DFT results

ωB97M-V//ωB97X-D3(BJ) gives the gas-phase reaction HfCp2Cl2 + HOSiH2OSiH2OH → Hf(OSiH2OSiH2OH)Cp2Cl + HCl (path: proton relay through the neighboring OH; second reactant: a molecular model of a pair of neighbouring silanols; surface modeled: silica) an Eckart transmission coefficient for the highest-energy transition state at 100 °C of 1.2, an Eckart transmission coefficient for the highest-energy transition state at 200 °C of 1.1, an Eckart transmission coefficient for the highest-energy transition state at 300 °C of 1.1 and an Eckart transmission coefficient for the highest-energy transition state at 400 °C of 1.1.
HSE06 on r2SCAN geometries gives an In atom (bonded to 4 O and 1 H; to 6 O without the defect; 2.36 Å from the defect) at an O vacancy holding one H (charge +1; as H on metal; the missing O was bonded to 2 In, 1 Ga and 1 Zn; nearest metals Ga at 1.8 Å, Zn at 2.2 Å, In at 2.6 Å, In at 2.8 Å and Ga at 3.3 Å) in InGaZnO4 (amorphous, quench rate = 270 K/ps) (remark: such values missed their lab check, which had only other elements; a learned potential made the glass) a C_Q (e²qQ/h) of ¹¹⁵In of -267 MHz.
r2SCAN on r2SCAN+rVV10 geometries gives an unsupported 8-cation-layer (110) slab cleaved from ferroelectric o-Hf0.5Zr0.5O2 (Pca21) (polar c axis, alternating Hf/Zr planes, 3 × (O → 2 F) per 37 Å² surface cell on each side) (remark: not checked against measurements; it may have no barrier to the lower form; only metastable) a specific surface energy (mean of both faces, relative to the crystal and free HF and H2O at 0 K) of -1.10 J/m2, an E_rel w.r.t. bulk monoclinic P21/c, HF(g) and H2O(g) at 0 K of -259.5 meV per cation, a reaction energy relative to the bare film per O replaced by 2 F, consuming HF and releasing H2O (negative if favorable) of -2.159 eV and an absolute vacuum-level difference between the two surfaces of 0.00 eV.
hybrid DFT (HSE06) predicts that the C_{i} defect in baddeleyite-type HfO2 (net spin moment: 0 μB for charge +4, 1 μB for charge +3, metastable defect configuration for charge +4) (remark: one charge is never the lowest (negative U); such values missed their lab check) has an E_rel (q = +4, from the q = +3 geometry) of 2.23 eV, a Huang–Rhys factor S for relaxation in charge state +4 from the geometry of charge state +3 of 54, an effective vibrational quantum ħΩ at charge +4 along the generalized coordinate Q between charge states +4 and +3 of 39 meV, an E_rel (q = +3, from the q = +4 geometry) of 2.02 eV, a Huang–Rhys factor S for relaxation in charge state +3 from the geometry of charge state +4 of 41 and an effective vibrational quantum ħΩ at charge +3 along the generalized coordinate Q between charge states +4 and +3 of 46 meV.
hybrid DFT (HSE06) gives the Si_{P} defect in zinc-blende InP in F-43m, cubic (total magnetization (μB): 1 for q = 0, 0 for q = -1) (remark: such barriers missed their lab check, and real ones can be far lower) a classical electron capture barrier at charge 0 from the configuration coordinate diagram of 0.68 eV.
r2SCAN+rVV10 predicts that atomic F adsorbed on fluorinated monoclinic ZrO2(-111), with 18.0 F per nm² (0.75/nm² coverage) (remark: the surface is metastable, as it has a lower form; a bond of the surface opens) has a surface preparation energy (distortion to the adsorption geometry) of 3.56 eV, an adsorbate-slab interaction energy, excluding deformation energies of -5.39 eV, a nonlocal dispersion contribution to the adsorption energy of 0.15 eV, a ΔZPVE upon adsorption of 0.06 eV and a highest harmonic wavenumber of the adsorbate of 577 cm⁻¹.
ωB97M-V//PBE0-D3(BJ) gives gaseous Mo(PF3)3 a ground-state 2S+1 of 1.
r2SCAN+rVV10 gives an F atom (bonded to 3 Mo of the surface) of reacted HF (split into F (on Mo) and H (on Mo)) on Mo(110) with half a monolayer of O adsorbed at three-fold hollows in a (2×1) pattern (adsorption density 0.89 nm⁻²) (remark: other products may be lower) a length of the shortest bond from fluorine to surface molybdenum of 2.12 angstrom, a d_max(F–Mo_surf) of 2.29 angstrom and a height relative to the topmost heavy atom of the surface before adsorption of 0.3 angstrom.
r2SCAN+rVV10 gives the reaction SiH2Cl* → SiH2* + Cl* (decomposition of an adsorbed fragment; the group's Cl moves to a surface Si atom that is three or more bonds from its site, and its Si atom bonds to a surface Si atom that is two bonds from its site) at the two atoms of one dimer (Si-SiH2Cl and Si-Cl) on otherwise bare Si(001)-(2×1) with one Ge atom immediately beneath the site (in-plane supercell area 2.36 nm²) a zero-point vibrational energy correction to the barrier height of -0.02 eV.
binary-encounter-Bethe (BEB) theory on Hartree-Fock orbitals with an ωB97M-V threshold predicts that gaseous Al(nPr)Cl2 (name: dichloro(propyl)aluminium) (remark: not checked against measurements) has an electron-impact total ionization cross section (TICS) at 100 eV of 15.9 Å², an electron-impact total ionization cross section (TICS) at 200 eV of 12.4 Å², an electron-impact total ionization cross section (TICS) at 500 eV of 7.12 Å² and an electron-impact total ionization cross section (TICS) at 1000 eV of 4.28 Å².
r2SCAN+rVV10 on r2SCAN geometries predicts that an extra Li atom in amorphous SrTiO3 (charge +1, Fermi level at mid-gap, mean over cells' lowest sites) (remark: not checked against measurements; a learned potential made the glass) has a solution energy referenced to bulk Li of -2.59 eV and a dissolution energy with respect to a free Li atom of -4.21 eV.
ωB97M-V//ωB97X-D3(BJ) gives the reaction WCl3(OH)(g) + e⁻ → WCl3⁺(g) + OH(g) + 2e⁻ (remark: not checked against measurements; a ground state's spin is unsure) a thermochemical reaction threshold ΔE(0 K) of 12.47 eV.